{"compound": "zinc-blende SiGe", "space_group": "F-43m", "system": "interstitial F next to interstitial O, an ordered alloy, charge +1, Cs symmetry, local vibrational mode: the highest of 5, mainly a stretch of Si-O", "method": "r2SCAN meta-GGA", "proportion of the vibrational mode's kinetic energy localised on the oxygen of the defect": 0.71, "fraction of the mode's kinetic energy on a Si atom 1.61 Å from the defect's O atom": 0.29, "angle of the mode eigenvector to a ⟨100⟩ axis at the defect's oxygen atom [deg]": 27}